First-principles data

When an inhibitor layer of benzoic acid (bound by PhCOOH + OH* → C7H5O2* + H2O) on amorphous HfO2 with 6.7 OH/nm² (A = 1.19 nm² per cell) is calculated with r²SCAN+rVV10 (remark: this method missed its lab check on layers' densities and losses; one patch of a glass that a learned potential made), the coverage at saturation, defined by site exhaustion or by further molecules gaining over 1.0 eV less than the first is 5.0 molecules per nm².

We ran transition-state theory on rev-vdW-DF2//r²SCAN+rVV10 on the reaction Ru(EtCp)2 → C14H17Ru* + H* (by C-H scission, on the surface's metal atoms; Ru(EtCp)2 = bis(ethylcyclopentadienyl)ruthenium) at a full inhibitor layer of 1-octanethiol (bound by OctSH → C8H17S* + ½ H2; 5.6 per nm²) on pristine (100) surface of TiN (supercell area 1.78 nm², p_gas = 10 Pa) (remark: not checked against measurements; from a constrained structure, not a true saddle; with estimated vibrations) and found that its log10 of the reaction probability at 250 °C is -70.3.

When the reaction [C6H5N]H* + Hf(NEtMe)4 → [C6H5N]Hf(NEtMe)3* + HNEtMe (Hf(NEtMe)4 = tetrakis(ethylmethylamido)hafnium) at a full inhibitor layer of aniline (bound by aniline → C6H6N* + ½ H2; 2.7 per nm²) on bare tungsten(110) (supercell area 1.48 nm², p_gas = 10 Pa) is calculated with transition-state theory on rev-vdW-DF2//r²SCAN+rVV10 (remark: not checked against measurements; with estimated vibrations), the log10 of the site-normalized net reaction rate in s⁻¹ at 150 °C, with competing channels neglected is -5.4, the log10 of the site-normalized net reaction rate in s⁻¹ at 250 °C, with competing channels neglected is -5.8 and the log10 of the site-normalized net reaction rate in s⁻¹ at 350 °C, with competing channels neglected is -6.0.

When the reaction Ru(tmm)(CO)3 → Ru(tmm)(CO)2* + CO* (Ru(tmm)(CO)3 = tricarbonyl(trimethylenemethane)ruthenium) at a full inhibitor layer of butylsilane (bound by SiH3(nBu) → SiC4H10* + H2; 6.3 per nm²), less one molecule per cell, on bare ruthenium(0001) (supercell area 1.57 nm², p_gas = 10 Pa) is calculated with transition-state theory on rev-vdW-DF2//r²SCAN+rVV10 (remark: not checked against measurements; a higher saddle may lie on the way; a spectator ligand has slipped on or left its metal; from a constrained structure, not a true saddle; other bonds change too; the inhibitors move aside, over an unknown barrier; the product can fall back, so it assumes a further step that takes 1 s; the reference layer relaxed to a lower form; with estimated vibrations), the log10 of the site-normalized net reaction rate in s⁻¹ at 150 °C, with competing channels neglected is -41.8, the log10 of the site-normalized net reaction rate in s⁻¹ at 250 °C, with competing channels neglected is -36.5 and the log10 of the site-normalized net reaction rate in s⁻¹ at 350 °C, with competing channels neglected is -32.9.

When the reaction CCTBA → Co2(CO)5(C6H10)* + CO (CCTBA = dicobalt hexacarbonyl tert-butylacetylene) on amorphous SiO2 with 4.1 OH per nm² (1.45 nm² cell, gas at 10 Pa) is calculated with transition-state theory on HSE06-D3(BJ)//r²SCAN+rVV10 (remark: r2SCAN+rVV10 missed its lab check on sticking probabilities; an approximate top, which may be no true saddle; an unconfirmed saddle; its electronic state is in doubt; one patch of a glass that a learned potential made; the saddle may be that of another motion; the slab has a lower form; with estimated vibrations), the log10 of the site-normalized net reaction rate in s⁻¹ at 150 °C, with competing channels neglected is -5.5, the log10 of the site-normalized net reaction rate in s⁻¹ at 250 °C, with competing channels neglected is -4.6, the log10 of the site-normalized net reaction rate in s⁻¹ at 350 °C, with competing channels neglected is -3.9 and the log10 of the site-normalized net reaction rate in s⁻¹ at 450 °C, with competing channels neglected is -3.4.

We ran transition-state theory on r²SCAN+rVV10 on the reaction Si-H* + MoOCl4 → Si-(MoOCl4·H)* on Si(110) covered by a monolayer of hydrogen (one atom bound to each uppermost Si) (supercell area 1.25 nm², p_gas = 10 Pa) (remark: this method missed its lab check on sticking probabilities; an electron probably moves on adsorption; the path was followed in a higher electronic state; the product can fall back, so it assumes a further step that takes 1 s; with estimated vibrations) and found that its log10 of the site-normalized net reaction rate in s⁻¹ at 150 °C, with competing channels neglected is -8.5, its log10 of the site-normalized net reaction rate in s⁻¹ at 250 °C, with competing channels neglected is -8.9, its log10 of the site-normalized net reaction rate in s⁻¹ at 350 °C, with competing channels neglected is -9.2 and its log10 of the site-normalized net reaction rate in s⁻¹ at 450 °C, with competing channels neglected is -9.4.

When tetrakis(ethylmethylamido)hafnium adsorbed on amorphous Si3N4 with 4.3 F and 4.3 NH per nm² (1.16 nm² cell, gas at 10 Pa) is calculated with transition-state theory on HSE06-D3(BJ)//r²SCAN+rVV10 (remark: not checked against measurements; crowded by its periodic images; one patch of a glass that a learned potential made; the slab has a lower form), the log10(θ) at adsorption-desorption equilibrium for the intact molecule, 250 °C, reactions ignored is -4.9.

We ran transition-state theory on r²SCAN+rVV10 on the reaction C5H14NSi* → CH2* + C4H12NSi* at a full inhibitor layer of (dimethylamino)trimethylsilane (bound by SiMe3(NMe2) → SiC5H14N* + ½ H2; 2.0 per nm²) on bare copper(100) (A = 1.01 nm² per cell) (remark: this method missed its lab check on layers' densities and losses; an unconfirmed saddle; with estimated vibrations) and found that its E_a(forward, 250 °C) in the Arrhenius rate law is 1.02 eV, its log10 of the forward Arrhenius prefactor in s⁻¹ at 250 °C is 13.5, its log10 of the forward rate constant in s⁻¹ at 250 °C is 3.7 and its lg(r_f / s⁻¹) per site, reverse reaction excluded, T = 250 °C is 3.7.